Computed values

PBEsol on r²SCAN geometries gives Sn_Ta substitutional defect in amorphous Ta4N (averaged over the different sites) (remark: not checked against measurements; a learned potential made the glass; other atoms move most in some hops; some hops don't start from their lowest state; only 2 sites gave a value; sites were chosen for an easy hop of the host's atom) an activation barrier for a jump into an adjacent vacant Ta site of 1.03 eV.
HSE06 gives In(Si)-In(Si) in diamond cubic Si in #227 (most favourable atomic arrangement for each defect charge) a hydrostatic strain-induced shift in formation energy for charge state q = 0 at ΔV/V = -1.5% of 213 meV, a hydrostatic strain-induced shift in formation energy for charge state q = 0 at ΔV/V = +1.5% of -210 meV, a change in defect formation energy at -2% biaxial strain in the (001) plane, most favorable orientation, charge state 0 of 290 meV, a change in defect formation energy at +2% biaxial strain in the (001) plane, most favorable orientation, charge state 0 of -399 meV, a strain-induced shift in formation energy for the lowest-energy defect orientation, uniaxial stress along [110], -1% strain, q = 0 of 14 meV and a strain-induced shift in formation energy for the lowest-energy defect orientation, uniaxial stress along [110], +1% strain, q = 0 of -137 meV.
ωB97M-V/SMD//B3LYP-D4 predicts that HF2⁻ attack on a WO2(OH)-OWO2OH cluster representing WO3 with W–O bond rupture in aqueous medium (6 additional explicit water molecules, 1 M etchant, pathway in which the metal first binds the incoming group) (remark: this method missed its lab check; includes the metal's uptake of water; the metal may hold too few waters; forms with a further bridge, which can be much lower, were left out) has an Eel(reactant complex) − Eel(separated reactants) of -157.0 kJ/mol, an electronic energy of the first saddle point (W–F bond making with H transfer) relative to the separated-reactant asymptote of -128.2 kJ/mol, an electronic energy of INT1 (scissile bond intact, new group other than water bound to the metal) relative to the isolated reactants of -166.9 kJ/mol, a ΔEel of the second saddle point vs. separated reactants, W-F forms and H transfer of -135.2 kJ/mol, an electronic energy change from separated reactants to the second intermediate, in which the metal has gained a ligand other than water and the bond is still intact of -191.2 kJ/mol and a ΔEel of the W–O bond-breaking transition state TS3 vs. separated reactants of -130.7 kJ/mol.
HSE06 predicts that H(i)-W(Hf) in ordered Hf0.5Zr0.5O2 in #7 (net spin moment: 2 μB for charge -1, 1 μB for charge -2, metastable defect configuration for charge -2) (remark: such energies were too low in their lab check) has a vertical photoionization energy for electron emission from charge state -2 of 2.12 eV.